Computed values

[DFT (r2SCAN)] Ti2Ta3Si4 [P21/c]: average volume per atom = 15.6 Å³/atom
[DFT (r2SCAN)] La8FeNi2 [C2/m]: G = 10.8 GPa, elastic modulus = 28.4 GPa, ν = 0.31, volumetric mass density = 6.10 g/cm³, bulk modulus of elasticity = 25.3 GPa, universal anisotropy factor AU = 0.86
[DFT (r2SCAN)] CaYZnAl [P4mm]: abs(CQ) for Al = 3.82 MHz, position of the highest-frequency peak in the aluminum NQR spectrum = 1.15 MHz
[DFT (r2SCAN)] Gd7Rh3 [P63mc]: Gd 5d PDOS per atom integrated over occupied states = 2.1, DOS-weighted average of E − EF over occupied Gd 5d states = -1.76 eV, Gd 4f PDOS per atom integrated over occupied states = 7.0, DOS-weighted average of E − EF over occupied Gd 4f states = -5.39 eV, Rh 4d PDOS per atom integrated over occupied states = 8.4, DOS-weighted average of E − EF over occupied Rh 4d states = -2.57 eV
[DFT (r2SCAN)] Sm2MgIrO6 [P21/c]: C11 = 246 GPa, C12 = 170 GPa, C13 = 112 GPa, C22 = 264 GPa, C23 = 126 GPa, C33 = 296 GPa
[r2SCAN+rVV10] K2AgRuBr6 [R-3m]: average volume per atom = 29.4 Å³/atom
[DFT (r2SCAN)] CaNi [Cmcm]: Ni 3d PDOS per atom integrated over occupied states = 9.1, DOS-weighted average of E − EF over occupied Ni 3d states = -1.63 eV
[DFT (r2SCAN)] Ca2Pt3InGa4 [P-4m2]: Vzz at the Ca nucleus = 1.70 ×10²¹ V/m², Ca quadrupolar asymmetry parameter ηQ = 0.14, abs(CQ) for Ca = 1.68 MHz, position of the highest-frequency peak in the calcium NQR spectrum = 0.359 MHz, Vzz at the In nucleus = -2.86 ×10²¹ V/m², In quadrupolar asymmetry parameter ηQ = 0.00
[DFT (r2SCAN)] V12FePt3 [Pmmm]: ΔHf = -0.39 eV atom⁻¹
[DFT (r2SCAN)] Ti4CrPd3 [P4/mmm]: plasma energy = 3.31 eV, rms electron group velocity at EF = 3.09 ×10⁵ m/s, λ × ρ0 = 14.8 ×10⁻¹⁶ Ω m², minimum unscreened plasma frequency = 2.83 eV, largest principal plasma frequency = 3.53 eV, product of bulk resistivity and mean free path (ρ0λ) along the optimal axis = 13.2 ×10⁻¹⁶ Ω m²
[DFT (r2SCAN)] Ni2TiSi [P63/mmc]: Ni 3d PDOS per atom integrated over occupied states = 8.8, DOS-weighted average of E − EF over occupied Ni 3d states = -2.80 eV, Ti 3d PDOS per atom integrated over occupied states = 2.9, DOS-weighted average of E − EF over occupied Ti 3d states = -2.46 eV, Si 3p PDOS per atom integrated over occupied states = 3.2, DOS-weighted average of E − EF over occupied Si 3p states = -4.30 eV
[DFT (r2SCAN)] HfMnAs2 [P-3m1]: imaginary part of the dielectric constant due to interband transitions at 3 eV = 13, imaginary part of the dielectric constant due to interband transitions at 5 eV = 8.8
[DFT (r2SCAN)] lanthanum dioxycarbonate [Cmcm]: Vzz at the La nucleus = -7.07 ×10²¹ V/m², La quadrupolar asymmetry parameter ηQ = 0.30, abs(CQ) for La = 35.2 MHz, position of the highest-frequency peak in the lanthanum NQR spectrum = 7.48 MHz, Vzz at the C nucleus = 2.95 ×10²¹ V/m², C quadrupolar asymmetry parameter ηQ = 0.14
[DFT (r2SCAN)] BaAu10Bi [Pmmm]: reflectivity at 450 nm = 48 %, reflectivity at 550 nm = 56 %, reflectivity at 633 nm = 60 %, reflectivity at 650 nm = 61 %
[r2SCAN shifted to the HSE06 gap] TlBiF4 [P21/m]: principal index of refraction at λ = 589 nm with vibration direction 25° from c = 1.89, refractive index at 589 nm in a direction 32° from the a axis = 1.97, refractive index n along [010] at λ = 589 nm = 2.01
[DFT (r2SCAN)] SrHfPt2Al [I-4m2] (remark: metallic, and in good metals electrons carry most of the heat): Pugh's ductility index (B/G) = 3.19, longitudinal sound velocity = 3.72 km s⁻¹, transverse elastic wave velocity vt = 1.75 km s⁻¹, mean sound speed = 1.97 km s⁻¹, Debye temperature TD = 210 K, minimum lattice thermal conductivity κ_min = 0.52 W m-1 K-1